Computed values

Crystal  Space group  measured  Method  E_f [eV per atom]
molybdenum nitride Mo3N2  P63/mcm  -  r2SCAN meta-GGA  -0.45
tin vanadium oxide SnV9O25  P-1  -  r²SCAN+U  -2.18
zinc platinum oxide Zn2PtO4  Cm  -  r2SCAN meta-GGA  -1.22
intermetallic RePt3  R-3m  -  r2SCAN meta-GGA  -0.09
tantalum vanadium sulfide Ta3V14S32  P-3m1  -  r2SCAN meta-GGA  -1.10
TaOsIr2  Cmcm  -  r2SCAN meta-GGA  -0.55
TiGe2O6  P312  -  HSE06 hybrid DFT  -2.13
AlSiSe  R-3m  -  r²SCAN+rVV10  -0.57
MgZnSiO4  I212121  -  r2SCAN meta-GGA  -2.64
sodium bismuth niobium fluoride Na6BiNb5F36  P1  -  optB86b-vdW  -3.02
rubidium titanium nitride Rb3Ti8N12  P2/m  -  r2SCAN meta-GGA  -1.38
palladium beryllium silicide Pd4Be3Si  Im-3m  -  r2SCAN meta-GGA  -0.52
Sr3Nd4O9  C2/m  -  r²SCANh  -3.34
strontium ruthenium hydride Sr5Ru3H16  R3m  -  r2SCAN meta-GGA  -0.63
Sr4Zn2Sb2S3  P-3m1  -  r²SCAN+rVV10  -1.61
Sr3SnO  R-3m  -  r²SCAN+rVV10  -1.72
gallium tin oxide Ga8Sn3O16  P-3m1  -  r2SCAN meta-GGA  -1.89
Mn4FeGeB2  I4/mcm  -  r2SCAN meta-GGA  -0.28
copper(I) oxide (Cu2O)  I4/mmm  Cu2O (Pn-3m): formation enthalpy -169 kJ/mol (298 K)  r2SCAN meta-GGA  -0.34
NaCaLaWO6  P21  -  r2SCAN meta-GGA  -2.97
intermetallic HfAuAl  F-43m  -  r2SCAN meta-GGA  -0.60
Ti3V2Si3  P63/mcm  -  r2SCAN meta-GGA  -0.80
barium platinum gallium oxide BaPtGaO  P4/nmm  -  r2SCAN meta-GGA  -1.71
rubidium sodium palladium phosphide RbNa2Pd3P2  R-3m  -  r2SCAN meta-GGA  -0.50